First-principles data

## cotunnite-type europium(II) chloride, neutral chlorine-site vacancy (V<sub>Cl</sub>) (12-fold site), periodic cell with 24 atoms
DFT-r2SCAN results
net spin moment of the cell: 57 μB
largest spin moment on one atom: 6.648 μB

## monoclinic Mo<sub>3</sub>ScCo<sub>8</sub> in C2, #5, two solute atoms far from each other
AM05 results
density of states within about 0.4 eV of the Fermi level: 1.262 states/eV per atom
spin polarisation near the Fermi level: -10.77 %
net spin moment of the cell: 6.397 μB
largest spin moment on one atom: 1.180 μB

## (100)-oriented orthorhombic BiAlO<sub>3</sub> surface in Pnma, #62, t<sub>film</sub> = 8.1 Å
DFT-HSE06 results
calculated band gap: 3.6 eV

## orthorhombic Sr<sub>2</sub>Pt<sub>3</sub>AgSb<sub>4</sub> in C222, #21, potassium replacing strontium (K<sub>Sr</sub>), substituted fraction x = 1/6
DFT-PBEsol results
substitution energy: 1.7 eV

## orthorhombic Pd<sub>2</sub>Bi in Cmc2<sub>1</sub>, #36
DFT-PBEsol results
elastic Debye temperature: 198.0 K

## trigonal ordered CdSe<sub>0.5</sub>Te<sub>0.5</sub> in P3m1, #156, sulfur replacing tellurium (S<sub>Te</sub>), substituted fraction x = 1/9
DFT (LDA) results
remark: doubtful: it includes the strain energy of another functional's geometry
substitution energy: -0.6 eV

## tetragonal Mg<sub>2</sub>HgZn<sub>2</sub>Se<sub>5</sub> in I-4m2, #119, arsenic replacing selenium (As<sub>Se</sub>) (next to 4 Mg), substituted fraction x = 1/25
r2SCAN+D4 results
net spin moment of the cell: 0.961 μB
largest spin moment on one atom: 0.287 μB

## HfTiN2 in R-3m
r2SCAN+SOC results
density of states within about 0.4 eV of the Fermi level: 0.398 states/eV per atom